Crystal  Space group  Theory  Remark  Formation energy per atom [eV/atom]  observed
CsZn₄P₂As  P4/mmm, tetragonal  AM05  doubtful: it includes the strain energy of another functional's geometry  -0.3  -
Ni₂CuIn₂  P3̄m1, trigonal  optB88-vdW  doubtful: it includes the strain energy of another functional's geometry  0.0  -
SnTe  P6₃/mmc, hexagonal  r²SCAN  -  -0.2  SnTe (Fm-3m): formation enthalpy = -60.7 kJ/mol (298 K)
B₇N₂P₅  I4̄m2, tetragonal  r²SCAN  -  -0.3  -
ScZn₃AlO₆  R3m, rhombohedral  HSE  -  -2.4  -
ordered IrAsTe₀.₂₅S₀.₇₅  R3, rhombohedral  r²SCAN  -  -0.6  -
Y₂Zn₂In  P4/mbm, tetragonal  HSE  doubtful: it includes the strain energy of another functional's geometry  -0.5  -
Ta₅NbC₃  P31m, trigonal  r²SCAN  -  -0.7  -
Cs₂ScI₅  P4/mmm, tetragonal  rSCAN  doubtful: it includes the strain energy of another functional's geometry  -1.8  -
Rb₃NbO₈  I4̄2m, tetragonal  r²SCAN  -  -1.5  -
MnBSi  P21/m  PET-OMat-S (machine-learned potential)  -  -0.3  -
Pb₃SeTe₂  P3̄m1, trigonal  vdW-DF3-opt2  -  -0.4  -
ZrTiV2Pd12  I4/mmm  r²SCAN  doubtful: it includes the strain energy of another functional's geometry  -0.5  -
K₂MnGeF₆  R3̄, rhombohedral  GGA-PBEsol  -  -2.4  -
Ba2Ca2As2O  I4/mmm  HSE  doubtful: it includes the strain energy of another functional's geometry  -1.9  -
Pt3Au  Cmmm  WC  doubtful: it includes the strain energy of another functional's geometry  0.1  -